cubic AlCo4Fe3 (Im-3m) / r²SCAN / largest atomic moment: 3.05 μB / magnetisation: 1.90 T / size of the spin polarisation at Fermi level: 62 % / lead of parallel spins over the best other order: 205 meV per magnetic atom
triclinic Al8In3Sb12W (P1) / r²SCAN+rVV10 / largest atomic moment: 1.73 μB / magnetisation: 0.00 T / lead of parallel spins over the best other order: -6 meV per magnetic atom
V2Mn3Al (Cmmm) / r²SCAN / largest atomic moment: 3.12 μB / magnetisation: 0.57 T / size of the spin polarisation at Fermi level: 73 %
monoclinic MnNi2Te3 (P21/m) / r²SCAN+rVV10 (remark: the magnetic order is undecided) / largest atomic moment: 3.79 μB / magnetisation: 0.22 T / size of the spin polarisation at Fermi level: 34 % / lead of parallel spins over the best other order: 0.0 meV per magnetic atom
B2 MgSc / r²SCAN (remark: the magnetic order is undecided) / largest atomic moment: 0.19 μB / magnetisation: 0.00 T / size of the spin polarisation at Fermi level: 0.00 % / lead of parallel spins over the best other order: -1 meV per magnetic atom
monoclinic Ca8CoMn15Sb16 (Cm) / r²SCANh / largest atomic moment: 4.43 μB / magnetisation: 0.09 T
rhombohedral C3Cr2Nb2 (R-3m) / r²SCAN / largest atomic moment: 1.99 μB / magnetisation: 0.00 T / size of the spin polarisation at Fermi level: 0.00 % / lead of parallel spins over the best other order: -144 meV per magnetic atom
La5Mo2O12 (C2/m) / r²SCAN (remark: the magnetic order is undecided) / largest atomic moment: 0.20 μB / magnetisation: 0.04 T / lead of parallel spins over the best other order: 0.0 meV per magnetic atom
trigonal Li3Nb6O11 (P-3m1) / r²SCAN (remark: the magnetic order is undecided) / largest atomic moment: 0.17 μB / magnetisation: 0.15 T / size of the spin polarisation at Fermi level: 95 % / lead of parallel spins over the best other order: 0.0 meV per magnetic atom
monoclinic BiIrO4 (C2/c) / r²SCAN / largest atomic moment: 0.53 μB / magnetisation: 0.00 T / size of the spin polarisation at Fermi level: 0.00 % / lead of parallel spins over the best other order: -12 meV per magnetic atom
Y7Cu16MnO32 (C2) / r²SCAN+U (remark: the magnetic order is undecided) / largest atomic moment: 3.53 μB / magnetisation: 0.00 T / lead of parallel spins over the best other order: -14 meV per magnetic atom
triclinic Ag40Au15Mo (P1) / r²SCAN / largest atomic moment: 2.68 μB / magnetisation: 0.00 T / size of the spin polarisation at Fermi level: 0.00 % / lead of parallel spins over the best other order: -7 meV per magnetic atom